Simulation summary

With r2SCAN+rVV10 on rescaled rev-vdW-DF2 geometries, we obtain for an interstitial F atom beneath the Rh(100) surface (least tightly bound of 6 adsorbed F per cell (10.4 per nm²), incorporated at its most favorable site 2.15 to 4.3 Å into the slab, with the others kept on the surface) (remark: the same calculation in rev-vdW-DF2 missed its lab check on pure metals) an energy referenced to fluorine adsorbed on the surface of 4.69 eV.